Calculated properties

Ba2IrO4 (space group I4/mmm) / r²SCAN / volume: 15.4 Å³ per atom